| crystal | symmetry | case | method | remark | result | experimental value |
|---|---|---|---|---|---|---|
| NaCd$_2$InTe$_4$(102) slab | I$\bar{4}$2m | - | r²SCAN | - | surface energy 0.27 J/m² | - |
| LiNbO3-type magnesium metastannate | - | - | r2SCANh | - | static permittivity 10.3 | MgSnO3 (phase not stated): static permittivity = 33 (ceramic, 293 K, at 1 MHz) |
| ilmenite ferrous titanate | - | - | r²SCAN | without scattering by electrons or spins | lattice thermal conductivity along a at 300 K by the Boltzmann equation in r2SCAN 5.42 W/(m K); lattice thermal conductivity along b at 300 K by the Boltzmann equation in r2SCAN 5.42 W/(m K); lattice thermal conductivity along c at 300 K by the Boltzmann equation in r2SCAN 3.18 W/(m K); mean lattice thermal conductivity with one isotope of each element at 300 K by the Boltzmann equation in r2SCAN 4.68 W/(m K); lattice thermal conductivity in its best direction at 300 K by the Boltzmann equation in r2SCAN 5.42 W/(m K) | thermal conductivity = 2.8 W/(m K) (ilmenite, approximate) |
| VS$_4$I | P$\bar{1}$ | - | HSE06 | - | calculated band gap 0.00 eV | - |
| Sr$_2$Rh$_{12}$Sn$_7$(12$\bar{3}$1) slab | P$\bar{6}$ | - | r²SCAN | - | surface energy 1.36 J/m² | - |
| CaSc$_2$Te$_4$ | C2/m | - | r²SCAN | - | shear modulus 22 GPa; Young's modulus 54 GPa | - |
| KNb4O4F2 | P4/mmm | - | r²SCAN | - | net moment 0.00 μB per atom | - |
| Hf$_2$ZrO | Cc | - | r²SCAN | - | resistivity at 300 K 54.2 μΩ cm | - |
| chalcopyrite-type LiPN$_2$ | - | - | PBEsol, with HSE06's band energies | - | weighted electron mobility, the mobility times the density-of-states mass to the power 3/2 88 cm²/(V s); electron mobility along c, where the crystal is tetragonal, trigonal or hexagonal 310 cm²/(V s) | - |
| Al$_6$WO$_{12}$ | R$\bar{3}$ | - | r²SCAN | - | density 5.19 g/cm³; energy above competing phases 137 meV/atom; cohesive energy 6.31 eV/atom | - |
| NiPd2Te2 | Ibam | - | r2SCAN+rVV10 | - | bulk modulus 107 GPa | - |
| potassium pentazolate (KN$_5$) | Cmcm | (310) surface plane | r²SCAN | - | ionization potential 5.38 eV | - |
| CaAlGe$_2$ | P$\bar{3}$m1 | - | r²SCAN | - | density 4.00 g/cm³; energy above competing phases 14 meV/atom; cohesive energy 3.86 eV/atom; states at Fermi level 0.07 per eV per atom | - |
| Ba$_2$(CN$_2$)F$_2$ | Cmce | - | r²SCAN | - | volume 17.8 Å³ per atom | - |
| AgMgGaTe$_3$ | Cm | - | HSE06 | - | net moment 0.00 μB per atom | - |
| Mg4CdSe5 | I-4 | - | HSE06 | - | calculated least direct gap 3.15 eV | - |
| Mg$_2$MnFe$_3$ | P6$_3$/mmc | - | r²SCAN | - | energy of formation 0.15 eV per atom | - |
| Sr$_2$Ga$_2$S$_5$ | P$\bar{3}$m1 | temperature: 300, mass of: Sr, mass: 40.1 | Boltzmann equation in r2SCAN+rVV10, with Sr's mass set to 40.1 | - | mean lattice thermal conductivity at 300 K by the Boltzmann equation in r2SCAN, with one element's mass changed 5.18 W/(m K); lattice thermal conductivity in its best direction at 300 K by the Boltzmann equation in r2SCAN, with one element's mass changed 6.97 W/(m K); lattice thermal conductivity in its worst direction at 300 K by the Boltzmann equation in r2SCAN, with one element's mass changed 1.61 W/(m K); ratio of the best direction's lattice thermal conductivity to the worst's at 300 K by the Boltzmann equation in r2SCAN, with one element's mass changed 4.33; mean lattice thermal conductivity with one isotope of each element at 300 K by the Boltzmann equation in r2SCAN, with one element's mass changed 5.24 W/(m K); mean width of the phonons, as a share of their frequency, at 300 K by the Boltzmann equation in r2SCAN, with one element's mass changed 1.73 % | - |
| HfTiN(01$\bar{1}$2) slab | P3m1 | - | PBEsol | - | surface energy 2.14 J/m² | - |
| Y$_2$SbSe | Pmmn | - | r²SCAN | - | shear modulus 43 GPa; Young's modulus 108 GPa | - |
| BaW$_2$O$_6$ | Pmma | - | HSE06 | - | density 8.08 g/cm³; energy above competing phases 104 meV/atom | - |
| Sc$_3$In$_2$Te$_6$ | C2/m | - | r2SCAN+rVV10 | - | density 5.54 g/cm³; energy above competing phases 42 meV/atom; cohesive energy 4.06 eV/atom; states at Fermi level 0.29 per eV per atom | - |
| ordered Sr$_{0.5}$Ca$_{1.5}$LaBiO$_6$ | P1 | - | r2SCANh | - | calculated band gap 3.89 eV | - |
| SrIn$_2$P$_2$ | P6$_3$/mmc | - | r²SCAN | - | electron-phonon coupling λ with 0.1 holes per atom in r2SCAN 0.50; logarithmic mean energy of the phonons that couple with 0.1 holes per atom in r2SCAN 15.5 meV; superconducting temperature by anisotropic theory with 0.1 holes per atom in r2SCAN 2.2 K; superconducting temperature with 0.1 holes per atom in r2SCAN 2.0 K | - |